{"compound": "Sr2Bi3", "space_group": "Pnna", "system": "r2SCAN structure, axes c < b < a", "method": "HSE06 + Boltzmann transport with a constant mean free path", "remark": "not checked against measurements; without dispersion, so weakly bound layers or chains may lie too far apart", "transverse ordinary magnetoresistance Δρ/ρ0 (three-axis mean, B × mean free path = 100 T·nm) [%]": 3.3, "transverse ordinary magnetoresistance Δρ/ρ0 (three-axis mean, B × mean free path = 1000 T·nm) [%]": 130, "orbital contribution to the longitudinal magnetoresistance at Bλ = 100 T nm, averaged over x, y and z [%]": 0.94, "orbital contribution to the longitudinal magnetoresistance at Bλ = 1000 T nm, averaged over x, y and z [%]": 9.0}
{"compound": "YPt2Si", "space_group": "Pnma", "system": "r2SCAN structure, axes c < b < a", "method": "PBEsol + Boltzmann transport with a constant mean free path", "remark": "not checked against measurements", "transverse ordinary magnetoresistance Δρ/ρ0 (three-axis mean, B × mean free path = 100 T·nm) [%]": 1.6, "transverse ordinary magnetoresistance Δρ/ρ0 (three-axis mean, B × mean free path = 1000 T·nm) [%]": 49, "orbital contribution to the longitudinal magnetoresistance at Bλ = 100 T nm, averaged over x, y and z [%]": 0.98, "orbital contribution to the longitudinal magnetoresistance at Bλ = 1000 T nm, averaged over x, y and z [%]": 26}
{"compound": "Ni3C", "space_group": "R-3c", "system": "r2SCAN structure", "method": "LAK + Boltzmann transport with a constant mean free path", "remark": "not checked against measurements", "transverse ordinary magnetoresistance Δρ/ρ0 (three-axis mean, B × mean free path = 100 T·nm) [%]": 1.3, "transverse ordinary magnetoresistance Δρ/ρ0 (three-axis mean, B × mean free path = 1000 T·nm) [%]": 31, "orbital contribution to the longitudinal magnetoresistance at Bλ = 100 T nm, averaged over x, y and z [%]": 0.64, "orbital contribution to the longitudinal magnetoresistance at Bλ = 1000 T nm, averaged over x, y and z [%]": 13}
{"compound": "Re2N", "space_group": "P6_3/mmc", "system": "r2SCAN structure", "method": "r2SCAN + Boltzmann transport with a constant mean free path", "remark": "not checked against measurements", "transverse ordinary magnetoresistance Δρ/ρ0 (three-axis mean, B × mean free path = 100 T·nm) [%]": 0.98, "transverse ordinary magnetoresistance Δρ/ρ0 (three-axis mean, B × mean free path = 1000 T·nm) [%]": 23, "orbital contribution to the longitudinal magnetoresistance at Bλ = 100 T nm, averaged over x, y and z [%]": 0.20, "orbital contribution to the longitudinal magnetoresistance at Bλ = 1000 T nm, averaged over x, y and z [%]": 2.6}
{"compound": "FeB-type YPt", "system": "r2SCAN structure, axes b < c < a", "method": "LAK + Boltzmann transport with a constant mean free path", "remark": "not checked against measurements", "transverse ordinary magnetoresistance Δρ/ρ0 (three-axis mean, B × mean free path = 100 T·nm) [%]": 1.8, "transverse ordinary magnetoresistance Δρ/ρ0 (three-axis mean, B × mean free path = 1000 T·nm) [%]": 53, "orbital contribution to the longitudinal magnetoresistance at Bλ = 100 T nm, averaged over x, y and z [%]": 1.1, "orbital contribution to the longitudinal magnetoresistance at Bλ = 1000 T nm, averaged over x, y and z [%]": 21}
{"compound": "NaSn2As2", "space_group": "R-3m", "system": "r2SCAN structure", "method": "r2SCAN with spin–orbit coupling + Boltzmann transport with a constant mean free path", "remark": "not checked against measurements; without dispersion, so weakly bound layers or chains may lie too far apart", "transverse ordinary magnetoresistance Δρ/ρ0 (three-axis mean, B × mean free path = 100 T·nm) [%]": 0.92, "transverse ordinary magnetoresistance Δρ/ρ0 (three-axis mean, B × mean free path = 1000 T·nm) [%]": 40, "orbital contribution to the longitudinal magnetoresistance at Bλ = 100 T nm, averaged over x, y and z [%]": 0.54, "orbital contribution to the longitudinal magnetoresistance at Bλ = 1000 T nm, averaged over x, y and z [%]": 21}
{"compound": "CaCdPb", "space_group": "P-62m", "system": "r2SCAN structure", "method": "HSE06 + Boltzmann transport with a constant mean free path", "remark": "not checked against measurements", "transverse ordinary magnetoresistance Δρ/ρ0 (three-axis mean, B × mean free path = 100 T·nm) [%]": 2.2, "transverse ordinary magnetoresistance Δρ/ρ0 (three-axis mean, B × mean free path = 1000 T·nm) [%]": 94, "orbital contribution to the longitudinal magnetoresistance at Bλ = 100 T nm, averaged over x, y and z [%]": 0.68, "orbital contribution to the longitudinal magnetoresistance at Bλ = 1000 T nm, averaged over x, y and z [%]": 14}
{"compound": "La3ZrSb5", "space_group": "P6_3/mcm", "system": "r2SCAN structure", "method": "r2SCAN with spin–orbit coupling + Boltzmann transport with a constant mean free path", "remark": "not checked against measurements; without dispersion, so weakly bound layers or chains may lie too far apart", "transverse ordinary magnetoresistance Δρ/ρ0 (three-axis mean, B × mean free path = 100 T·nm) [%]": 1.6, "transverse ordinary magnetoresistance Δρ/ρ0 (three-axis mean, B × mean free path = 1000 T·nm) [%]": 33, "orbital contribution to the longitudinal magnetoresistance at Bλ = 100 T nm, averaged over x, y and z [%]": 0.85, "orbital contribution to the longitudinal magnetoresistance at Bλ = 1000 T nm, averaged over x, y and z [%]": 13}
{"compound": "Ca5Hg3", "space_group": "I4/mcm", "system": "r2SCAN structure", "method": "PBEsol + Boltzmann transport with a constant mean free path", "remark": "not checked against measurements", "transverse ordinary magnetoresistance Δρ/ρ0 (three-axis mean, B × mean free path = 100 T·nm) [%]": 8.3, "transverse ordinary magnetoresistance Δρ/ρ0 (three-axis mean, B × mean free path = 1000 T·nm) [%]": 120, "orbital contribution to the longitudinal magnetoresistance at Bλ = 100 T nm, averaged over x, y and z [%]": 3.9, "orbital contribution to the longitudinal magnetoresistance at Bλ = 1000 T nm, averaged over x, y and z [%]": 39}
{"compound": "monoclinic TaS3", "space_group": "P2_1/m", "system": "r2SCAN structure, axes b < a < c", "method": "LAK + Boltzmann transport with a constant mean free path", "remark": "not checked against measurements; without dispersion, so weakly bound layers or chains may lie too far apart", "transverse ordinary magnetoresistance Δρ/ρ0 (three-axis mean, B × mean free path = 100 T·nm) [%]": 2.3, "transverse ordinary magnetoresistance Δρ/ρ0 (three-axis mean, B × mean free path = 1000 T·nm) [%]": 140, "orbital contribution to the longitudinal magnetoresistance at Bλ = 100 T nm, averaged over x, y and z [%]": 0.70, "orbital contribution to the longitudinal magnetoresistance at Bλ = 1000 T nm, averaged over x, y and z [%]": 25}
{"compound": "CaZnPb", "space_group": "P6_3/mmc", "system": "r2SCAN structure", "method": "r2SCAN + Boltzmann transport with a constant mean free path", "remark": "not checked against measurements", "transverse ordinary magnetoresistance Δρ/ρ0 (three-axis mean, B × mean free path = 100 T·nm) [%]": 3.1, "transverse ordinary magnetoresistance Δρ/ρ0 (three-axis mean, B × mean free path = 1000 T·nm) [%]": 130, "orbital contribution to the longitudinal magnetoresistance at Bλ = 100 T nm, averaged over x, y and z [%]": 0.57, "orbital contribution to the longitudinal magnetoresistance at Bλ = 1000 T nm, averaged over x, y and z [%]": 9.2}
{"compound": "Rh3In2S2", "space_group": "R-3m", "system": "r2SCAN structure", "method": "r2SCAN with spin–orbit coupling + Boltzmann transport with a constant mean free path", "remark": "not checked against measurements", "transverse ordinary magnetoresistance Δρ/ρ0 (three-axis mean, B × mean free path = 100 T·nm) [%]": 0.38, "transverse ordinary magnetoresistance Δρ/ρ0 (three-axis mean, B × mean free path = 1000 T·nm) [%]": 16, "orbital contribution to the longitudinal magnetoresistance at Bλ = 100 T nm, averaged over x, y and z [%]": 0.23, "orbital contribution to the longitudinal magnetoresistance at Bλ = 1000 T nm, averaged over x, y and z [%]": 9.3}
{"compound": "LaMg4Cu", "space_group": "P-62m", "system": "r2SCAN structure", "method": "r2SCAN with spin–orbit coupling + Boltzmann transport with a constant mean free path", "remark": "not checked against measurements", "transverse ordinary magnetoresistance Δρ/ρ0 (three-axis mean, B × mean free path = 100 T·nm) [%]": 4.2, "transverse ordinary magnetoresistance Δρ/ρ0 (three-axis mean, B × mean free path = 1000 T·nm) [%]": 89, "orbital contribution to the longitudinal magnetoresistance at Bλ = 100 T nm, averaged over x, y and z [%]": 2.3, "orbital contribution to the longitudinal magnetoresistance at Bλ = 1000 T nm, averaged over x, y and z [%]": 36}
{"compound": "SrCd2", "space_group": "Imma", "system": "r2SCAN structure, axes a < b < c", "method": "r2SCAN with spin–orbit coupling + Boltzmann transport with a constant mean free path", "remark": "not checked against measurements", "transverse ordinary magnetoresistance Δρ/ρ0 (three-axis mean, B × mean free path = 100 T·nm) [%]": 3.0, "transverse ordinary magnetoresistance Δρ/ρ0 (three-axis mean, B × mean free path = 1000 T·nm) [%]": 72, "orbital contribution to the longitudinal magnetoresistance at Bλ = 100 T nm, averaged over x, y and z [%]": 1.5, "orbital contribution to the longitudinal magnetoresistance at Bλ = 1000 T nm, averaged over x, y and z [%]": 25}
{"compound": "La6Ge3I5", "space_group": "C2/m", "system": "r2SCAN structure, axes b < c < a", "method": "LAK + Boltzmann transport with a constant mean free path", "remark": "not checked against measurements; without dispersion, so weakly bound layers or chains may lie too far apart", "transverse ordinary magnetoresistance Δρ/ρ0 (three-axis mean, B × mean free path = 100 T·nm) [%]": 2.9, "transverse ordinary magnetoresistance Δρ/ρ0 (three-axis mean, B × mean free path = 1000 T·nm) [%]": 77, "orbital contribution to the longitudinal magnetoresistance at Bλ = 100 T nm, averaged over x, y and z [%]": 1.1, "orbital contribution to the longitudinal magnetoresistance at Bλ = 1000 T nm, averaged over x, y and z [%]": 13}
{"compound": "Hg3Tl", "space_group": "Pm-3m", "system": "r2SCAN structure", "method": "r2SCAN + Boltzmann transport with a constant mean free path", "remark": "not checked against measurements", "transverse ordinary magnetoresistance Δρ/ρ0 (three-axis mean, B × mean free path = 100 T·nm) [%]": 1.6, "transverse ordinary magnetoresistance Δρ/ρ0 (three-axis mean, B × mean free path = 1000 T·nm) [%]": 28, "orbital contribution to the longitudinal magnetoresistance at Bλ = 100 T nm, averaged over x, y and z [%]": 1.2, "orbital contribution to the longitudinal magnetoresistance at Bλ = 1000 T nm, averaged over x, y and z [%]": 16}
{"compound": "MgCo6Ge6", "space_group": "P6/mmm", "system": "r2SCAN structure", "method": "HSE06 + Boltzmann transport with a constant mean free path", "remark": "not checked against measurements", "transverse ordinary magnetoresistance Δρ/ρ0 (three-axis mean, B × mean free path = 100 T·nm) [%]": 1.7, "transverse ordinary magnetoresistance Δρ/ρ0 (three-axis mean, B × mean free path = 1000 T·nm) [%]": 35, "orbital contribution to the longitudinal magnetoresistance at Bλ = 100 T nm, averaged over x, y and z [%]": 0.94, "orbital contribution to the longitudinal magnetoresistance at Bλ = 1000 T nm, averaged over x, y and z [%]": 16}
{"compound": "C49 HfSi2", "space_group": "Cmcm", "system": "r2SCAN structure, axes c < a < b", "method": "r2SCAN + Boltzmann transport with a constant mean free path", "remark": "not checked against measurements", "transverse ordinary magnetoresistance Δρ/ρ0 (three-axis mean, B × mean free path = 100 T·nm) [%]": 2.0, "transverse ordinary magnetoresistance Δρ/ρ0 (three-axis mean, B × mean free path = 1000 T·nm) [%]": 55, "orbital contribution to the longitudinal magnetoresistance at Bλ = 100 T nm, averaged over x, y and z [%]": 1.2, "orbital contribution to the longitudinal magnetoresistance at Bλ = 1000 T nm, averaged over x, y and z [%]": 30}
{"compound": "LuCoGa5", "space_group": "P4/mmm", "system": "r2SCAN structure", "method": "LAK + Boltzmann transport with a constant mean free path", "remark": "not checked against measurements", "transverse ordinary magnetoresistance Δρ/ρ0 (three-axis mean, B × mean free path = 100 T·nm) [%]": 1.5, "transverse ordinary magnetoresistance Δρ/ρ0 (three-axis mean, B × mean free path = 1000 T·nm) [%]": 40, "orbital contribution to the longitudinal magnetoresistance at Bλ = 100 T nm, averaged over x, y and z [%]": 0.45, "orbital contribution to the longitudinal magnetoresistance at Bλ = 1000 T nm, averaged over x, y and z [%]": 10}
{"compound": "YAg2In", "space_group": "Fm-3m", "system": "r2SCAN structure", "method": "r2SCAN with spin–orbit coupling + Boltzmann transport with a constant mean free path", "remark": "not checked against measurements", "transverse ordinary magnetoresistance Δρ/ρ0 (three-axis mean, B × mean free path = 100 T·nm) [%]": 1.4, "transverse ordinary magnetoresistance Δρ/ρ0 (three-axis mean, B × mean free path = 1000 T·nm) [%]": 52, "orbital contribution to the longitudinal magnetoresistance at Bλ = 100 T nm, averaged over x, y and z [%]": 0.73, "orbital contribution to the longitudinal magnetoresistance at Bλ = 1000 T nm, averaged over x, y and z [%]": 17}
{"compound": "HfRe2", "space_group": "P6_3/mmc", "system": "r2SCAN structure", "method": "HSE06 + Boltzmann transport with a constant mean free path", "remark": "not checked against measurements", "transverse ordinary magnetoresistance Δρ/ρ0 (three-axis mean, B × mean free path = 100 T·nm) [%]": 1.0, "transverse ordinary magnetoresistance Δρ/ρ0 (three-axis mean, B × mean free path = 1000 T·nm) [%]": 32, "orbital contribution to the longitudinal magnetoresistance at Bλ = 100 T nm, averaged over x, y and z [%]": 0.27, "orbital contribution to the longitudinal magnetoresistance at Bλ = 1000 T nm, averaged over x, y and z [%]": 5.2}
{"compound": "C54 TiGe2", "space_group": "Fddd", "system": "r2SCAN structure, axes a < b < c", "method": "LAK + Boltzmann transport with a constant mean free path", "remark": "not checked against measurements", "transverse ordinary magnetoresistance Δρ/ρ0 (three-axis mean, B × mean free path = 100 T·nm) [%]": 0.72, "transverse ordinary magnetoresistance Δρ/ρ0 (three-axis mean, B × mean free path = 1000 T·nm) [%]": 27, "orbital contribution to the longitudinal magnetoresistance at Bλ = 100 T nm, averaged over x, y and z [%]": 0.33, "orbital contribution to the longitudinal magnetoresistance at Bλ = 1000 T nm, averaged over x, y and z [%]": 11}
{"compound": "LuRh3C", "space_group": "Pm-3m", "system": "r2SCAN structure", "method": "LAK + Boltzmann transport with a constant mean free path", "remark": "not checked against measurements", "transverse ordinary magnetoresistance Δρ/ρ0 (three-axis mean, B × mean free path = 100 T·nm) [%]": 1.2, "transverse ordinary magnetoresistance Δρ/ρ0 (three-axis mean, B × mean free path = 1000 T·nm) [%]": 68, "orbital contribution to the longitudinal magnetoresistance at Bλ = 100 T nm, averaged over x, y and z [%]": 0.12, "orbital contribution to the longitudinal magnetoresistance at Bλ = 1000 T nm, averaged over x, y and z [%]": 1.3}
{"compound": "LaOsSi3", "space_group": "I4mm", "system": "r2SCAN structure", "method": "r2SCAN + Boltzmann transport with a constant mean free path", "remark": "not checked against measurements", "transverse ordinary magnetoresistance Δρ/ρ0 (three-axis mean, B × mean free path = 100 T·nm) [%]": 0.60, "transverse ordinary magnetoresistance Δρ/ρ0 (three-axis mean, B × mean free path = 1000 T·nm) [%]": 24, "orbital contribution to the longitudinal magnetoresistance at Bλ = 100 T nm, averaged over x, y and z [%]": 0.19, "orbital contribution to the longitudinal magnetoresistance at Bλ = 1000 T nm, averaged over x, y and z [%]": 6.2}
{"compound": "Pd5Pb3", "space_group": "C2/c", "system": "r2SCAN structure, axes c < b < a", "method": "r2SCAN + Boltzmann transport with a constant mean free path", "remark": "not checked against measurements", "transverse ordinary magnetoresistance Δρ/ρ0 (three-axis mean, B × mean free path = 100 T·nm) [%]": 6.5, "transverse ordinary magnetoresistance Δρ/ρ0 (three-axis mean, B × mean free path = 1000 T·nm) [%]": 140, "orbital contribution to the longitudinal magnetoresistance at Bλ = 100 T nm, averaged over x, y and z [%]": 3.8, "orbital contribution to the longitudinal magnetoresistance at Bλ = 1000 T nm, averaged over x, y and z [%]": 51}
{"compound": "LuRuB4", "space_group": "Pbam", "system": "r2SCAN structure, axes c < a < b", "method": "r2SCAN + Boltzmann transport with a constant mean free path", "remark": "not checked against measurements", "transverse ordinary magnetoresistance Δρ/ρ0 (three-axis mean, B × mean free path = 100 T·nm) [%]": 1.1, "transverse ordinary magnetoresistance Δρ/ρ0 (three-axis mean, B × mean free path = 1000 T·nm) [%]": 38, "orbital contribution to the longitudinal magnetoresistance at Bλ = 100 T nm, averaged over x, y and z [%]": 0.29, "orbital contribution to the longitudinal magnetoresistance at Bλ = 1000 T nm, averaged over x, y and z [%]": 7.2}
{"compound": "LuTl3", "space_group": "Pm-3m", "system": "r2SCAN structure", "method": "r2SCAN + Boltzmann transport with a constant mean free path", "remark": "not checked against measurements", "transverse ordinary magnetoresistance Δρ/ρ0 (three-axis mean, B × mean free path = 100 T·nm) [%]": 3.1, "transverse ordinary magnetoresistance Δρ/ρ0 (three-axis mean, B × mean free path = 1000 T·nm) [%]": 57, "orbital contribution to the longitudinal magnetoresistance at Bλ = 100 T nm, averaged over x, y and z [%]": 1.7, "orbital contribution to the longitudinal magnetoresistance at Bλ = 1000 T nm, averaged over x, y and z [%]": 30}
{"compound": "YCoSi2", "space_group": "Cmcm", "system": "r2SCAN structure, axes c < a < b", "method": "r2SCAN + Boltzmann transport with a constant mean free path", "remark": "not checked against measurements", "transverse ordinary magnetoresistance Δρ/ρ0 (three-axis mean, B × mean free path = 100 T·nm) [%]": 1.2, "transverse ordinary magnetoresistance Δρ/ρ0 (three-axis mean, B × mean free path = 1000 T·nm) [%]": 36, "orbital contribution to the longitudinal magnetoresistance at Bλ = 100 T nm, averaged over x, y and z [%]": 0.61, "orbital contribution to the longitudinal magnetoresistance at Bλ = 1000 T nm, averaged over x, y and z [%]": 15}
{"compound": "Heusler Ni2TaAl", "system": "r2SCAN structure", "method": "LAK + Boltzmann transport with a constant mean free path", "remark": "not checked against measurements; the lattice has imaginary phonons at 295 K in one or more functionals", "transverse ordinary magnetoresistance Δρ/ρ0 (three-axis mean, B × mean free path = 100 T·nm) [%]": 0.58, "transverse ordinary magnetoresistance Δρ/ρ0 (three-axis mean, B × mean free path = 1000 T·nm) [%]": 34, "orbital contribution to the longitudinal magnetoresistance at Bλ = 100 T nm, averaged over x, y and z [%]": 0.22, "orbital contribution to the longitudinal magnetoresistance at Bλ = 1000 T nm, averaged over x, y and z [%]": 4.0}
{"compound": "YNiP", "space_group": "P6_3/mmc", "system": "r2SCAN structure", "method": "LAK + Boltzmann transport with a constant mean free path", "remark": "not checked against measurements", "transverse ordinary magnetoresistance Δρ/ρ0 (three-axis mean, B × mean free path = 100 T·nm) [%]": 0.33, "transverse ordinary magnetoresistance Δρ/ρ0 (three-axis mean, B × mean free path = 1000 T·nm) [%]": 12, "orbital contribution to the longitudinal magnetoresistance at Bλ = 100 T nm, averaged over x, y and z [%]": 0.11, "orbital contribution to the longitudinal magnetoresistance at Bλ = 1000 T nm, averaged over x, y and z [%]": 3.9}
{"compound": "CaCu2P2", "space_group": "I4/mmm", "system": "r2SCAN structure", "method": "PBEsol + Boltzmann transport with a constant mean free path", "remark": "not checked against measurements", "transverse ordinary magnetoresistance Δρ/ρ0 (three-axis mean, B × mean free path = 100 T·nm) [%]": 1.7, "transverse ordinary magnetoresistance Δρ/ρ0 (three-axis mean, B × mean free path = 1000 T·nm) [%]": 48, "orbital contribution to the longitudinal magnetoresistance at Bλ = 100 T nm, averaged over x, y and z [%]": 0.73, "orbital contribution to the longitudinal magnetoresistance at Bλ = 1000 T nm, averaged over x, y and z [%]": 11}
{"compound": "Li2AuSb", "space_group": "F-43m", "system": "r2SCAN structure", "method": "r2SCAN + Boltzmann transport with a constant mean free path", "remark": "not checked against measurements; the lattice has imaginary phonons at 295 K in one or more functionals", "transverse ordinary magnetoresistance Δρ/ρ0 (three-axis mean, B × mean free path = 100 T·nm) [%]": 6.7, "transverse ordinary magnetoresistance Δρ/ρ0 (three-axis mean, B × mean free path = 1000 T·nm) [%]": 270, "orbital contribution to the longitudinal magnetoresistance at Bλ = 100 T nm, averaged over x, y and z [%]": 6.2, "orbital contribution to the longitudinal magnetoresistance at Bλ = 1000 T nm, averaged over x, y and z [%]": 150}